DFT results

Within r2SCAN+rVV10, the P21/c monoclinic phase of HfO2 with Ca dopants at 6.25% of cation sites and charge-neutralizing O vacancies at 3.12% of sites (polar-phase (001) in-plane lattice, ε∥ = -2%, this phase in its lowest-energy epitaxial orientation, single quasirandom Hf30Ca2O62 supercell) (remark: not checked against measurements) is found to have a mean static permittivity (at fixed strain) of 16.1, a static permittivity normal to the film (at fixed strain, with its long axis along the film's normal and its twofold axis in the film's plane) of 14.4, a mean optical permittivity of 4.49, a lowest principal static permittivity (at fixed strain) of 14.0, a middle principal static permittivity (at fixed strain) of 16.9 and a highest principal static permittivity (at fixed strain) of 17.5.

a free pair of neutral sodium and scandium atoms (pair energy minus the sum of the isolated-atom energies, lowest state found) was studied in scalar-relativistic PBE0 (remark: not checked against measurements), where its interaction energy (2.6 Å apart) equals 0.153 eV and its interaction energy (2.8 Å apart) equals -0.093 eV.

an O vacancy near the interface of orthorhombic Hf0.5Zr0.5O2(100) on amorphous SiO2 (0.3 Å into the orthorhombic Hf0.5Zr0.5O2 from interface 2, at a site bonded to 1 Hf + 1 Si + 1 Zr, Fermi level at the VBM of orthorhombic Hf0.5Zr0.5O2, against O2 molecules) was studied in HISS (remark: one site in one model; the defect moves or rebonds away from this site; not checked against measurements), where its formation energy (charge +2) equals -2.99 eV and its formation energy (charge +1) equals 2.10 eV.

Al solute atom at an C lattice site, coherent TB on (111), in C (space group Fd-3m) (net charge -1 e) was studied in HSE06 on r2SCAN geometries (remark: not checked against measurements), where its segregation energy (on the site nearest the fault plane, negative if bound) equals -0.260 eV and its segregation energy (on the lowest site near the fault, negative if bound) equals -0.328 eV.